According to DFT-LDA, the (11-20) surface of ScHgGaO4 (space group R3m) (6.7 Å film) (remark: doubtful: it includes the strain energy of another functional's geometry) has a surface energy γ of 0.93 J m-2. According to optB88-vdW, a (101)-oriented Ni2SrGe2 surface (space group I4/mmm) (d_slab = 7.7 Å) (remark: doubtful: it includes the strain energy of another functional's geometry) has a surface energy γ of 1.06 J m-2. According to PET-MAD-S 1.6 (machine-learned potential), the (10-10) surface of LiCu2Sn (space group P63/mmc) (10.9 Å film) has a surface energy γ of 1.52 J m-2. At the BLYP level, a (100)-oriented Ni2Pd surface (space group Immm) (d_slab = 4.0 Å) (remark: doubtful: it includes the strain energy of another functional's geometry) shows a surface energy γ of 1.60 J m-2.